Q: What does DFT-r2SCAN give for Sn substituting for Ga in Sc3RuGa2Al3 in No. 157 (1/6 substitution)?
A: The density of states within about 0.4 eV of the Fermi level is 0.455 states/eV per atom.

Q: What does DFT (LDA) give for a (110)-oriented surface of Sc5Ag4In in No. 123 (slab thickness = 9.6 Å) (remark: doubtful: it includes the strain energy of another functional's geometry)?
A: The surface energy is 1.35 J/m2.

Task: estimate the PET-MAD-S 1.6 (machine-learned potential) result for RbBrF2 in No. 166.
Answer: formation energy -1.95 eV/atom

Task: estimate the DFT-PBEsol result for a (001)-oriented surface of Y2Zr2N3 in No. 12 (slab thickness = 11.1 Å).
Answer: work function 3.54 eV

Task: estimate the DFT-r2SCAN result for the (11-20) surface of CoPt2Ni2Si4 in P3m1 (3.9 Å film).
Answer: mean distance to the nearest neighbour 2.253 Å, distance between the film's outermost nuclei 2.582 Å and shortest distance between two atoms 2.169 Å

Task: estimate the DFT (LDA) result for HfTi2Al4 in I4/mmm.
Answer: density of states within about 0.4 eV of the Fermi level 0.755 states/eV per atom

Task: estimate the DFT (LDA) result for Zr3Ir2NiZnAl2 in Cm.
Answer: density of states within about 0.4 eV of the Fermi level 0.586 states/eV per atom

Task: estimate the DFT-r2SCAN result for ScMn3Rh3P4 in No. 187.
Answer: net magnetic moment 0.56 μB/atom

Task: estimate the DFT-PBEsol result for a (101)-oriented surface of VPd5Cu4 in No. 123 (slab thickness = 11.8 Å).
Answer: surface energy 2.06 J/m2

Q: What does DFT (LDA) give for a (010)-oriented surface of RbAu2PSe4 in No. 23 (slab thickness = 12.0 Å)?
A: The ionization energy is 4.93 eV.

Q: What does DFT (LDA) give for Sc2Co3Cu4 in No. 69?
A: The calculated band gap is 0.00 eV.

Q: What does CHGNet 0.3.0 (machine-learned potential) give for Zn2CdTe3 in No. 36?
A: The volume is 31.7 Å³/atom.

Task: estimate the PET-OMat-S+D3(BJ) (machine-learned potential) result for HfZrSe3Te in No. 12.
Answer: formation energy -1.21 eV/atom

Task: estimate the DFT-PBEsol result for Rb5KMo2Se8 in P-42m.
Answer: net magnetic moment 0.11 μB/atom

Task: estimate the DFT-r2SCAN result for a neutral missing Ni atom in Sc4PdNi2Ag in No. 166 (relative to the pure elements, supercell of 32 atoms).
Answer: formation energy 1.31 eV

Task: estimate the WC result for Cd2SnGeAs4 in No. 111 (remark: doubtful: it includes the strain energy of another functional's geometry).
Answer: energy of mixing from CdGeAs2 and CdSnAs2 in the P-4m2 structure 2.169 meV/atom

Task: estimate the HSEsol result for the (110) surface of V2IrTe6 in C2/m (7.7 Å film).
Answer: density of states within about 0.2 eV of the Fermi level 0.202 states/eV per atom, spin polarisation near the Fermi level 30.94 % and largest spin moment on one atom 2.278 μB

Task: estimate the DFT-PBEsol result for Ti2Si in No. 194.
Answer: formation energy -0.70 eV/atom

Task: estimate the DFT-PBEsol result for a film with its surfaces parallel to the (110) planes of BaGa2Al4 (approximately 9 Å thick, indexed in the ordered unit cell, with In on the outermost Ga sites).
Answer: work function 3.90 eV

Task: estimate the DFT-r2SCAN result for Ni substituting for Co (6-fold site) in Hf4Co7Ge6 in No. 229 (1/14 substitution).
Answer: substitution energy 0.03 eV

Q: What does DFT (LDA) give for Mg4AgIn5 in P4/mmm?
A: The density of states within about 0.2 eV of the Fermi level is 0.340 states/eV per atom.

Task: estimate the DFT-PBEsol result for a (110)-oriented surface of Fe4PtNi in No. 47 (slab thickness = 6.2 Å) (remark: doubtful).
Answer: net magnetic moment 2.06 μB/atom

Task: estimate the DFT-r2SCAN result for Ti substituting for Nb (12-fold site) in Nb2B3 in C2/c (1 in 20).
Answer: density of states within about 0.4 eV of the Fermi level 0.273 states/eV per atom

Q: What does DFT-r2SCAN give for a neutral Li interstitial in Cu2Ti3O8 in No. 12 (26-site supercell) (remark: not the ground state)?
A: The net spin moment of the cell is 3 μB and the largest spin moment on one atom is 0.548 μB.